Computed values

trirutile-type Li2GeF6, (101)-oriented surface, 8.1 Å film / DFT (PBEsol) / electron affinity (EA): 2.6 eV
Mo2SSeTe2, isolated sheet / hybrid DFT (HSE06) (remark: doubtful) / electron affinity (EA): 3.8 eV
ScBr3 (R-3), sheet, 1 layer / rVV10 / electron affinity (EA): 4.4 eV
LaOBr (P4/nmm), (100)-oriented surface, 12.3 Å film / HSEsol / electron affinity (EA): 1.3 eV
CaHgO2 (P63/mmc), (11-20) surface, 3.6 Å film / DFT (PBEsol) / electron affinity (EA): 2.7 eV
Cs2PdTe2 (Immm), (100) surface, 8.1 Å film / DFT (PBEsol) / electron affinity (EA): 2.4 eV
GaMoO4F (P4/nmm), (100)-oriented surface, 13.6 Å film / DFT (PBEsol) / electron affinity (EA): 5.0 eV
SrV2O6 (C2/m), (110)-oriented surface, 6.7 Å film / DFT (PBEsol) / electron affinity (EA): 4.1 eV
GeSbTe3 (R-3), isolated sheet, 1 layer / optB86b-vdW / electron affinity (EA): 4.3 eV
OsTlO3 (R-3), (11-20) surface, 8.2 Å film / DFT (PBEsol) / electron affinity (EA): 4.2 eV
Na2TiO3, (001)-oriented slab, about 8 Å thick, with Li for the outermost Na / DFT (r2SCAN) / electron affinity (EA): 2.6 eV
BaPbI, sheet / DFT (r2SCAN) / electron affinity (EA): 4.6 eV
Pb2SeTe (Pmmn), (100)-oriented surface, 8.8 Å film / DFT (PBEsol) / electron affinity (EA): 3.9 eV
Cd3ZnSTe3 (R3m), (11-20)-oriented surface, 8.8 Å film / HSE12 / electron affinity (EA): 3.6 eV
InGa4As4Sb (Imm2), (100) surface, 4.1 Å film / DFT (r2SCAN) / electron affinity (EA): 3.8 eV
Cd6SSe4Te (C2), (100) surface, 19.4 Å film / SCAN+rVV10 / electron affinity (EA): 4.6 eV
Mg2Cd3S4Se (R3m), (11-20) surface, 4.1 Å film / DFT (PBEsol) / electron affinity (EA): 3.7 eV
RbCrSe2 (R3m), (11-20)-oriented surface, 7.6 Å film / BLYP / electron affinity (EA): 2.5 eV
YAgSSe (R-3m), (10-11) surface, 11.2 Å film / DFT (LDA) / electron affinity (EA): 4.1 eV
AgBSe2 (P-1), sheet, 1 layer / HSE06+D3 / electron affinity (EA): 3.7 eV
CaSn2Te3 (P-3m1), (11-20)-oriented surface, 4.5 Å film / SOGGA / electron affinity (EA): 3.2 eV
SrTe2 (I4/mcm), (100)-oriented surface, 3.5 Å film / DFT (r2SCAN) / electron affinity (EA): 3.7 eV
RhGeTe (Pbca), (001)-oriented surface, 11.5 Å film / DFT (r2SCAN) / electron affinity (EA): 4.8 eV
Ca2Nb2O7 (C2/m), (110) surface, 5.5 Å film / DFT (PBEsol) / electron affinity (EA): 3.0 eV
CsVSe2 (C2/c), (001)-oriented surface, 10.6 Å film / DFT (PBEsol) / electron affinity (EA): 3.7 eV
MoTlOI4 (C2), isolated sheet, 3 layers / HISS (remark: not the ground state) / electron affinity (EA): 5.0 eV
anticotunnite Li2O, (010)-oriented surface, 6.2 Å film / optB88-vdW / electron affinity (EA): 1.6 eV
Sr2ZnPBi (Cmc2_1), (100)-oriented surface, 8.8 Å film / hybrid DFT (HSE06) / electron affinity (EA): 2.7 eV
BaMgS2 (Pnma), (100) surface, 14.3 Å film / r²SCAN+SOC / electron affinity (EA): 3.7 eV
Be2ZnTe3 (Cc), (010)-oriented surface, 18.3 Å film / mBEEF / electron affinity (EA): 3.3 eV
Bi2Sb4S4Te5 (Cm), sheet, 2 layers / r²SCAN+rVV10 / electron affinity (EA): 4.6 eV
SnPo (F-43m), (110)-oriented surface, 7.6 Å film / DFT (LDA) / electron affinity (EA): 4.2 eV